[GGA-PBEsol] WMoN2 [P3m1]: elastic stiffness constant C13 = 249.0 GPa, elastic stiffness constant C33 = 678.4 GPa, elastic stiffness constant C44 = 50.14 GPa
[PBE+D3(BJ)] ZnMg2O3 (10-10) [#164], 7.8 Å film: electron affinity (EA) = 3.95 eV
[optB88-vdW] PtLi2Sb [#216], neutral V_{Pt}, 32-atom cell: density of states within about 0.4 eV of the Fermi energy = 0.312 states/eV per atom
[GGA-PBEsol] Al4Ga2PAs5 [#156], neutral V_{As} (site 2 of 5), 36-atom cell (remark: doubtful): net spin magnetisation per cell = 0.252 μ_B, highest spin magnetic moment among all atomic sites = 0.027 μ_B
[PET-OMat-S (machine-learned potential)] Ta2WMoP4 [Cm], neutral P vacancy (next to 1 Mo, 2 Ta and 3 W), 24-atom cell, from the pure elements: defect formation energy = 3.41 eV
[GGA-PBEsol] InTi2C MAX phase, neutral C_{i}, 32-atom cell, from the pure elements: defect formation energy = 2.69 eV
[GGA-PBE] GaMnGe (1 0 0) [#129], 3.9 Å film: density of states within about 0.2 eV of the Fermi energy = 0.626 states/eV per atom, highest spin magnetic moment among all atomic sites = 3.063 μ_B
[revPBE+D3(BJ)] ordered InP0.8As0.2 (1 0 0) [#119], 4.2 Å film (remark: doubtful: it includes the strain energy of another functional's geometry): E_surf = 0.72 J m-2
[GGA-PBEsol] NbFeBa2O6 [#123], F_{O} (next to 2 Fe), 16.7% F (remark: not the ground state): a = 4.060 Å, c lattice constant = 8.071 Å, average distance from the dopant site to its 2 nearest neighbors = 2.052 Å, change in cell volume per atom = 2.086 %
[r2SCAN+D3(BJ)] AlVLi2O4 (1 0 0) [#59], 10.1 Å film (remark: doubtful: it includes the strain energy of another functional's geometry): E_surf = 0.98 J m-2
[GGA-PBE] NiCo2Ir [#156], Li_{Ni}, 11.1% Li: density of states within about 0.4 eV of the Fermi energy = 1.199 states/eV per atom, spin polarization P close to the Fermi level = -27.95 %, net spin magnetisation per cell = 37.62 μ_B, highest spin magnetic moment among all atomic sites = 1.744 μ_B
[Stillinger-Weber (force field)] cinnabar-type CdTe (10-10), 5.2 Å film: E_surf = 0.60 J m-2
[GGA-PBEsol] orthorhombic NiGe [Pnma], (001) surface, 8.6 Å film: E_surf = 1.68 J m-2
[PBE+D3] Al3PAs2 [P3m1], (11-20) surface, 8.0 Å film (remark: doubtful: it includes the strain energy of another functional's geometry): E_surf = 0.97 J m-2
[HSE06@PBE] ordered Ga0.75Al0.25N (0 1 0) [#8], 4.7 Å film: theoretical bandgap = 2.69 eV [experiment: Ga0.75Al0.25N (alloy): optical gap = 4.2 eV (film, nanostructure, 10 K, approximate absorption edge, waveguide layer in GaN quantum dot heterostructure, photoluminescence excitation)]
[GGA-PBEsol] LaNbO4 [I41/a], (001) surface, 11.5 Å film: valence band maximum below the vacuum level = 6.90 eV